Computed values

PBEsol on HSE06 geometries predicts that the point defect Nb_{Zr} in monoclinic zirconium oxide in P2_1/c (charge 0, spin 1/2, about C1 symmetry, nucleus: Zr with 7 O at 2.04 to 2.28 Å, 3.32 Å from the atom with the most spin) (remark: not checked against measurements) has a ⁹¹Zr quadrupole coupling constant C_Q of -22.5 MHz.